Q: What does hybrid DFT (HSE06) give for inverse perovskite Sr3GeO (Pnma, #62)?
A: The computed minimum direct band gap is 0.78 eV and the computed SOC-corrected band gap is 0.74 eV.

Q: What does the study of doping limits (r2SCAN, against HSE06's band edges) give for CuMg2GaTe4 (I-42m)?
A: The upper limit of the Fermi level under n-type doping, measured down from the CBM is 0.624 eV and the p-type dopability limit above the valence band edge is 0.47 eV.

Task: estimate the r2SCANh result for Ag8CoSn3Te4S8 (Fmm2).
Answer: density 5.39 g cm⁻³ and E_hull (compound itself excluded from the hull) 96 meV per atom

Task: estimate the r2SCAN+U result for the (121) surface of ScVO3 (Pnma) (remark: with the H2O split).
Answer: E_ads (H2O, metal/metalloid ion site) -1.58 eV and adsorption energy difference (CO minus H2O) at a metal or metalloid cation site 0.75 eV

Task: estimate the DFT (PBEsol) result for Ru3Si (P4/mmm).
Answer: density 10.69 g cm⁻³, E_hull (compound itself excluded from the hull) 84 meV per atom and DOS at the Fermi level 0.66 per eV per atom

Task: estimate the r2SCAN+rVV10 result for cubic Sr4SiAs4 (P-43n, #218).
Answer: V/N 28.5 Å³/atom

Task: estimate the r2SCANh result for monoclinic In4Se3S2 (C2/m, #12).
Answer: V/N 26.2 Å³/atom

Task: estimate the r2SCAN, against HSE06's band edges result for interstitial Cu in Bi3Ga5O12 (Ia-3d).
Answer: defect donor level below the conduction band edge 0.80 eV, defect acceptor level above the valence band edge 3.60 eV and deepest defect energy level (above the VBM or below the CBM, whichever is closer) 1.27 eV